DFT results

| Formula | System | Method | Remark | Fermi level above the 4H-SiC VBM at which charge states +1 and 0 have equal formation energy [eV] |
|---|---|---|---|---|
| C dangling bond (backed by three Si, a C adatom over a second-layer C) with added H near the interface of nitrided SiO2 on the polar faces of 4H-SiC | 0.4 Å from interface 1 on the nitrided amorphous SiO₂ side, Si face (0001) of 4H-SiC | TASK | one site in one model; one charge is only metastable; a lower structure may be missing; the defect moves or rebonds away from this site; the same calculation in HSE06 missed its lab check | -0.11 |